Simulation summary

1. hydroxylated α-cristobalite SiO2(101) (4.9 OH/nm², single silanols), etch step (*O)3Si(SH) + HCl(g) → (*O)2SiCl(SH) + *OH (HCl breaking the Si-O back bond), lateral cell size: 1.63 nm²: transition-state theory on rev-vdW-DF2//r²SCAN+rVV10 (remark: r2SCAN+rVV10 missed its lab check on barriers) log10(r/s⁻¹) for barrier crossing per vacant site from the gas at 1 Torr and 25 °C -21.3, log10(r/s⁻¹) for barrier crossing per vacant site from the gas at 1 Torr and 250 °C -11.1, log10(r/s⁻¹) for barrier crossing per vacant site from the gas at 1 Torr and 600 °C -5.7, log10 of the rate constant in s⁻¹ for passage from the adsorbed state through the TS at 25 °C -16.5, log10 of the rate constant in s⁻¹ for passage from the adsorbed state through the TS at 250 °C -4.0, log10 of the rate constant in s⁻¹ for passage from the adsorbed state through the TS at 600 °C 2.6
2. F-terminated Si(100)-(2×1) (one F per dimer atom), etch step (*Ge)(*Si)(*SiF)SiF + HF(g) → (*Ge)(*SiF)SiF2 + *SiH (HF breaking the Si-Si back bond; Ge in place of one of the site's Si neighbours), lateral cell size: 1.18 nm²: transition-state theory on RPBE//r²SCAN+rVV10 (remark: r2SCAN+rVV10 missed its lab check on barriers) log10(r/s⁻¹) for barrier crossing per vacant site from the gas at 1 Torr and 25 °C -22.0, log10(r/s⁻¹) for barrier crossing per vacant site from the gas at 1 Torr and 250 °C -11.3, log10(r/s⁻¹) for barrier crossing per vacant site from the gas at 1 Torr and 600 °C -5.4
3. Si0.5Ge0.5(100)(2×1) with one H per dimer atom, etch step (*Si)2(*SiH)GeH + HCl(g) → (*Si)(*SiH)GeHCl + *SiH (HCl breaking the Ge-Si back bond), 1.22 nm² cell, Ge site starting with one 1.54 Å bond to H and 2.40, 2.41 and 2.44 Å bonds to Si: transition-state theory on RPBE//r²SCAN+rVV10 (remark: r2SCAN+rVV10 missed its lab check on barriers; a lower path may exist; one random arrangement of the alloy; other bonds change too) log10(rate/s⁻¹) per free site, from the gas at 1 Torr and 25 °C -29.9, log10(rate/s⁻¹) per free site, from the gas at 1 Torr and 250 °C -15.8, log10(rate/s⁻¹) per free site, from the gas at 1 Torr and 600 °C -8.2